When a neutral titanium vacancy defect (site 2 of 3) in Ti5Ga2N3 (R-3m) (supercell size: 40 atoms) is calculated with DFT (r2SCAN), the DOS within ~0.4 eV of E_F is 0.430 states/eV per atom.
When neutral antisite nickel on the zinc sublattice in BaNi3Zn2 (P6/mmm) (supercell size: 36 atoms) is calculated with r2SCAN+rVV10, the DOS within ~0.4 eV of E_F is 0.552 states/eV per atom.
When Nb4GeC2Sb (P-6m2) is calculated with DFT (r2SCAN), the DOS within ~0.4 eV of E_F is 0.437 states/eV per atom.
We ran DFT (r2SCAN) on Mg3Pt3Al2 (P63/mcm) and found that its DOS within ~0.4 eV of E_F is 0.346 states/eV per atom.
We ran DFT-LDA on YRh5SnP2 (P4/mmm) and found that its DOS within ~0.4 eV of E_F is 0.424 states/eV per atom.
When substitutional germanium on the cobalt site in B2 CoGa (site fraction 1/16) is calculated with DFT (r2SCAN), the DOS within ~0.4 eV of E_F is 0.415 states/eV per atom, the spin polarization near the Fermi level is 5.41 %, the net magnetic moment of the simulation cell (spin only) is 9.642 μ_B and the max. atomic spin moment m_s is 0.915 μ_B.
When HfZr12Al3 (P4/mmm) is calculated with WC, the DOS within ~0.4 eV of E_F is 1.091 states/eV per atom.
We ran hybrid DFT (HSE06) on a neutral molybdenum interstitial in MoSn3S4Te4 (Cm) (supercell size: 24 atoms) and found that its DOS within ~0.4 eV of E_F is 0.216 states/eV per atom.
We ran DFT (r2SCAN) on Ba5Al5Sn (P-6m2) (remark: doubtful) and found that its DOS within ~0.4 eV of E_F is 0.372 states/eV per atom.
We ran hybrid DFT (HSE06) on substitutional nickel on the copper site in Sr3Cu2Zn2As4 (P-3m1) (site fraction 1/6) and found that its DOS within ~0.4 eV of E_F is 0.078 states/eV per atom.
We ran hybrid DFT (HSE06) on a neutral C vacancy (next to 5 Hf and 1 Zr) in HfZrCN (P4mm) (48-atom cell) and found that its DOS within ~0.4 eV of E_F is 0.211 states/eV per atom.
When neutral antisite molybdenum on the hafnium sublattice (8-fold site) in Hf5Mo5Ge6 (P321) (supercell size: 32 atoms) is calculated with OFR2, the DOS within ~0.4 eV of E_F is 0.682 states/eV per atom.
We ran SCAN on substitutional nitrogen on the carbon site (next to 3 Hf and 3 W) in HfWNbC3 (P3m1) (doped with 16.7% nitrogen) and found that its DOS within ~0.4 eV of E_F is 0.313 states/eV per atom.
When a neutral magnesium vacancy defect in MgAu5Cu4 (P4/mmm) (supercell size: 40 atoms) is calculated with DFT (r2SCAN), the DOS within ~0.4 eV of E_F is 0.284 states/eV per atom.
We ran HSE12s on neutral antisite platinum on the rhodium sublattice in RhPt (I4_1/amd) (supercell size: 32 atoms) and found that its DOS within ~0.4 eV of E_F is 1.179 states/eV per atom.
When substitutional mercury on the gallium site in Ti6Ga2N (P4/mmm) (site fraction 1/8) is calculated with SOGGA, the DOS within ~0.4 eV of E_F is 1.039 states/eV per atom.
When substitutional scandium on the titanium site in 1T-TiSe2 (site fraction 1/9) is calculated with DFT-LDA, the DOS within ~0.4 eV of E_F is 0.292 states/eV per atom.
We ran BEEF-vdW on germanium on a lattice site in V (Im-3m) (site fraction 1/32) and found that its DOS within ~0.4 eV of E_F is 1.579 states/eV per atom.
We ran rMS-RPBEl on Cu2GeSSe2 (Cm) and found that its DOS within ~0.4 eV of E_F is 0.221 states/eV per atom.
When substitutional gallium on the tin site in NiAuSnSb (P3m1) (site fraction 1/9) is calculated with DFT (r2SCAN), the DOS within ~0.4 eV of E_F is 0.422 states/eV per atom.
We ran DFT-LDA on Sc2Co3Pt (R-3m) and found that its DOS within ~0.4 eV of E_F is 1.141 states/eV per atom, its spin polarization near the Fermi level is -24.64 % and its max. atomic spin moment m_s is 0.729 μ_B.
We ran hybrid DFT (HSE06) on a neutral silver vacancy defect (site 2 of 2) in Ag2CuInS4 (I-4) (supercell size: 32 atoms) and found that its DOS within ~0.4 eV of E_F is 0.589 states/eV per atom.
When W3VS4Se4 (Cm) is calculated with rev-vdW-DF2, the DOS within ~0.4 eV of E_F is 0.316 states/eV per atom.
When a neutral Si vacancy (next to 2 Ir and 6 Ru) in Ru7IrSi8 (Fmmm) (32-atom cell) is calculated with HSEsol (remark: doubtful), the DOS within ~0.4 eV of E_F is 0.138 states/eV per atom.